## monoclinic GeSi3 (space group Cc, no. 9), uniaxial [100] strain of -3%
MS-B86bl results
DOS near EF (about ±0.2 eV): 0.083 states/eV per atom

## GeSi6C (space group R3m), at 10 GPa
MS1 results
DOS near EF (about ±0.2 eV): 0.025 states/eV per atom

## tetragonal ZrGaAl2 (space group I4/mmm, no. 139)
rVV10 results
DOS near EF (about ±0.2 eV): 0.317 states/eV per atom
average band velocity magnitude at EF: 6.621 10⁵ m/s

## cubic CaZnSn (space group F-43m, no. 216)
WC results
DOS near EF (about ±0.2 eV): 0.137 states/eV per atom

## rhombohedral Sc2Co3Ga (space group R-3m, no. 166), uniaxial [1-100] strain of +0.5%
LDA results
DOS near EF (about ±0.2 eV): 1.114 states/eV per atom
E_strained − E_unstrained: 0.100 meV/atom
longitudinal stress in uniaxial tension (+) or compression (−): 0.989 GPa

## tetragonal Ca4GeAs (space group P4/mmm, no. 123)
HISS results
DOS near EF (about ±0.2 eV): 0.357 states/eV per atom

## cubic BeZnB (space group F-43m, no. 216)
r2SCAN+SOC results
DOS near EF (about ±0.2 eV): 0.256 states/eV per atom
average band velocity magnitude at EF: 10.40 10⁵ m/s
free-carrier plasma energy averaged over all directions: 8.738 eV
bulk resistivity × MFP, directional mean: 6.979 10⁻¹⁶ Ω m²

## tetragonal InGaSbP (space group P4/nmm, no. 129), at the lattice parameters of InGaSbAs
r2SCAN+SOC results
remark: doubtful
DOS near EF (about ±0.2 eV): 0.343 states/eV per atom

## tetragonal SrAuCuSi2 (space group I-4m2, no. 119), uniaxially strained by +1.6% along [001], zero transverse strain
LDA results
DOS near EF (about ±0.2 eV): 0.316 states/eV per atom

## Ir2Cu2Rh (space group C2/m)
r²SCAN results
DOS near EF (about ±0.2 eV): 0.929 states/eV per atom

## monoclinic TaW3 (space group P2/m, no. 10)
r²SCAN results
DOS near EF (about ±0.2 eV): 0.322 states/eV per atom
average band velocity magnitude at EF: 7.771 10⁵ m/s
free-carrier plasma energy averaged over all directions: 6.430 eV
bulk resistivity × MFP, directional mean: 11.14 10⁻¹⁶ Ω m²

## tetragonal ZnNbPt2 (space group P4/mmm, no. 123), at the lattice parameters of MgNbPt2
r2SCAN-L results
DOS near EF (about ±0.2 eV): 0.416 states/eV per atom

## trigonal Mo2Ru3Ni (space group P3m1, no. 156), sheared by +1.5% between the [11-20] and [1-100] axes
HSE06 results
DOS near EF (about ±0.2 eV): 0.775 states/eV per atom
E_strained − E_unstrained: 0.847 meV/atom
shearing stress: 1.395 GPa

## Ca2Pt3Si (space group R-3m)
HSE06 results
DOS near EF (about ±0.2 eV): 0.271 states/eV per atom

## cubic CuAuSn (space group F-43m, no. 216), at the lattice parameters of CuInSn
BLYP results
DOS near EF (about ±0.2 eV): 0.376 states/eV per atom
average band velocity magnitude at EF: 11.14 10⁵ m/s

## monoclinic Lu2AuZn (space group Pm, no. 6), at the lattice parameters of Y2AuZn
r2SCAN+SOC results
DOS near EF (about ±0.2 eV): 0.596 states/eV per atom
average band velocity magnitude at EF: 3.917 10⁵ m/s

## hexagonal Zr3In (space group P6_3/mmc, no. 194)
LDA results
DOS near EF (about ±0.2 eV): 0.923 states/eV per atom

## tetragonal La2MnO4 (space group I4/mmm, no. 139)
GGA-PBEsol results
remark: not the ground state
DOS near EF (about ±0.2 eV): 0.404 states/eV per atom
spin polarization around the Fermi energy: -61.15 %
VRH shear modulus G: 58.72 GPa
Young's modulus (Voigt–Reuss–Hill average): 152.3 GPa
elastic stiffness c11: 201.8 GPa
elastic stiffness c12: 68.58 GPa

## cubic Nb3W5 (space group Im-3m, no. 229)
vdW-DF2 results
DOS near EF (about ±0.2 eV): 0.504 states/eV per atom

## tetragonal BaLi2AgZn (space group I4mm, no. 107)
AM05 results
DOS near EF (about ±0.2 eV): 0.538 states/eV per atom

## tetragonal Ag4SnSb (space group P4mm, no. 99)
OFR2 results
DOS near EF (about ±0.2 eV): 0.306 states/eV per atom

## rhombohedral Hf2Mn3Ga (space group R-3m, no. 166)
LDA results
DOS near EF (about ±0.2 eV): 1.003 states/eV per atom

## Ga3AlP2Sb2 (space group R3m), on the lattice of Ga3AlP2As2
r2SCAN+SOC results
DOS near EF (about ±0.2 eV): 0.026 states/eV per atom

## rhombohedral ScTiP2 (space group R-3m, no. 166)
r2SCAN+D3(BJ) results
DOS near EF (about ±0.2 eV): 0.496 states/eV per atom
average band velocity magnitude at EF: 4.531 10⁵ m/s

## tetragonal LaAu2Ge2 (space group I4/mmm, no. 139)
WC results
DOS near EF (about ±0.2 eV): 0.288 states/eV per atom

## trigonal SnTe2 (space group P-3m1, no. 164)
LDA results
DOS near EF (about ±0.2 eV): 0.531 states/eV per atom
average band velocity magnitude at EF: 9.588 10⁵ m/s

## hexagonal TiSe (space group P-6m2, no. 187)
rVV10 results
DOS near EF (about ±0.2 eV): 0.245 states/eV per atom
average band velocity magnitude at EF: 2.015 10⁵ m/s

## tetragonal TiAu2 (space group I4/mmm, no. 139)
r²SCAN results
DOS near EF (about ±0.2 eV): 0.455 states/eV per atom
average band velocity magnitude at EF: 3.317 10⁵ m/s
spin polarization around the Fermi energy: 44.71 %
largest local magnetic moment (spin contribution): 0.473 Bohr magnetons

## SrNi2Cu3 (space group P6/mmm)
MS0 results
remark: doubtful
DOS near EF (about ±0.2 eV): 0.586 states/eV per atom

## Heusler Co2MnSb
SCAN+rVV10 results
DOS near EF (about ±0.2 eV): 0.196 states/eV per atom
average band velocity magnitude at EF: 8.203 10⁵ m/s
spin polarization around the Fermi energy: 99.79 %
largest local magnetic moment (spin contribution): 3.616 Bohr magnetons

## tetragonal MoRhPt (space group I4mm, no. 107)
vdW-DF-cx results
DOS near EF (about ±0.2 eV): 0.809 states/eV per atom
average band velocity magnitude at EF: 4.878 10⁵ m/s

## tetragonal Ni2CuAl (space group I4/mmm, no. 139)
r²SCAN results
DOS near EF (about ±0.2 eV): 0.307 states/eV per atom
average band velocity magnitude at EF: 7.070 10⁵ m/s